GGA-PBEsol run on Sc3Zn4Si2 (P-62m) finished: volume = 16.0 Å³/atom
LDA run on Ca2Ga3Al (No. 8) finished: density of states within about 0.2 eV of the Fermi level = 0.347 states/eV per atom